Simulation summary

r2SCAN predicts that a Ga atom (bonded to 4 O; 3.92 Å from the defect) at interstitial H (charge -1; as H on metal; nearest metals Ga at 1.5 Å, Ga at 2.6 Å, Ga at 2.6 Å, Ga at 2.7 Å and Ga at 3.4 Å) in amorphous-phase Ga2O3 (remark: not checked against measurements; a learned potential made the glass; usually not the lowest form at this charge; without the cell's charged background, about 0.2 eV higher per unit of positive charge; with the core hole its sign may differ) has a Ga 1s XPS binding energy shift (initial-state approximation) referenced to the mean of all Ga sites in the defect-free film of -0.04 eV and an initial-state Ga 1s core-level shift (CLS) from the same atom's binding energy in the pristine structure of -0.12 eV.
r2SCAN predicts that a Ga atom (bonded to 4 O; 3.50 Å from the defect) at an O vacancy (charge +2; the missing O was bonded to 1 Ga and 2 Zn; nearest metals Ga at 2.2 Å, Zn at 2.4 Å, Zn at 2.6 Å, Ga at 3.2 Å and Ga at 3.5 Å) in amorphous In-Ga-Zn oxide (In:Ga:Zn = 1:4:1) (remark: not checked against measurements; a learned potential made the glass; includes a lasting rearrangement of the glass; without the cell's charged background, about 0.2 eV higher per unit of positive charge; with the core hole its sign may differ) has a Ga 1s XPS binding energy shift (initial-state approximation) referenced to the mean of all Ga sites in the defect-free film of 0.56 eV and an initial-state Ga 1s core-level shift (CLS) from the same atom's binding energy in the pristine structure of 0.61 eV.
r2SCAN gives a Ga atom (neighbours O at 1.86, 1.89 and 1.92 Å; H at 1.56 Å; nearest metal In at 3.12 Å; 1.56 Å from the defect) at an O vacancy holding one H (charge +1; as H on metal; the missing O was bonded to 1 In and 2 Ga; nearest metals Ga at 1.8 Å, In at 2.3 Å, Ga at 3.0 Å, Ga at 3.6 Å and Ga at 3.7 Å) in amorphous oxide of In and Ga in the atomic ratio 1:5 (remark: not checked against measurements; a learned potential made the glass; includes a lasting rearrangement of the glass; without the cell's charged background, about 0.2 eV higher per unit of positive charge; with the core hole its sign may differ) a Ga 1s XPS binding energy shift (initial-state approximation) referenced to the mean of all Ga sites in the defect-free film of 0.16 eV and an initial-state Ga 1s core-level shift (CLS) from the same atom's binding energy in the pristine structure of -0.05 eV.
r2SCAN predicts that a Ga atom (bonded to 4 O; 3.57 Å from the defect) at an O vacancy holding two H (charge +2; as one H on metal and a hydroxyl; the missing O was bonded to 2 Ga and 1 Zn; nearest metals Ga at 1.7 Å, Zn at 2.0 Å, Ga at 2.5 Å, Zn at 2.9 Å and Ga at 3.1 Å) in amorphous oxide of Ga and Zn in the atomic ratio 2:1 (remark: not checked against measurements; a learned potential made the glass; includes a lasting rearrangement of the glass; without the cell's charged background, about 0.2 eV higher per unit of positive charge; with the core hole its sign may differ) has a Ga 1s XPS binding energy shift (initial-state approximation) referenced to the mean of all Ga sites in the defect-free film of 0.24 eV and an initial-state Ga 1s core-level shift (CLS) from the same atom's binding energy in the pristine structure of 0.03 eV.
r2SCAN predicts that a Ga atom (bonded to 4 O; 3.37 Å from the defect) at interstitial H (charge -1; as H on metal; nearest metals Ga at 1.7 Å, Ga at 1.9 Å, Ga at 2.7 Å, Ga at 3.3 Å and Ga at 3.4 Å) in amorphous oxide of Ga and Zn in the atomic ratio 5:1 (remark: not checked against measurements; a learned potential made the glass; usually not the lowest form at this charge; without the cell's charged background, about 0.2 eV higher per unit of positive charge; with the core hole its sign may differ) has a Ga 1s XPS binding energy shift (initial-state approximation) referenced to the mean of all Ga sites in the defect-free film of 0.11 eV and an initial-state Ga 1s core-level shift (CLS) from the same atom's binding energy in the pristine structure of -0.10 eV.